First-principles data

Formula	Space group	System	Theory	Result
wurtzite BeO	P63mc	Ta on Be's site	r²SCAN	Bader charge of the Ta atom (defect charge -2) 0.21 e; Bader charge of the Ta atom (defect charge -3) -0.77 e
inverse spinel zinc orthostannate	P4122, No. 91	Ta dopant on a Zn site (TaZn), lattice site of multiplicity 4 and Wyckoff letter a, bonded to 6 O, bond lengths averaging 2.13 Å	r²SCAN	Bader charge of the Ta atom (defect charge +3) 3.00 e